Crystal	Symmetry	Theory	r2SCAN band gap without spin-orbit coupling [eV]	measured
X1-La2SiO5	-	r²SCAN	5.11	optical gap 4.94 eV (undoped, indirect-allowed Tauc plot, diffuse reflectance)
BiSbO3	R-3, no. 148	r²SCAN	2.50	-
SrAl2As2	P2/m, no. 10	r²SCAN	0.78	-
KSbS3	P21, no. 4	r²SCAN	1.92	-
C13H11BrO2	P21, no. 4	r²SCAN	2.15	-
SrCaMgCl6	P-31c, no. 163	r²SCAN	6.25	-
C2H4CdIN5	P21/c, no. 14	r²SCAN	3.65	-
RbNaMg2P2	P4mm, no. 99	r²SCAN	1.77	-
ScPaGeO6	P-31c	r²SCAN	3.24	-
Ba2PtH6	Cmce, no. 64	r²SCAN	2.10	-
CaCd2O3	P-3m1, no. 164	r²SCAN	1.49	-
Na6Be2O5	P42/mnm	r²SCAN	2.60	-
Sr4N2Te	Cmcm, no. 63	r²SCAN	0.61	-
LaAgO3	Pbcm	r²SCAN	1.55	-
LuCuO3	Pnma, no. 62	r²SCAN	0.43	-
BaCaMo2O8	I-4m2	r²SCAN	4.26	-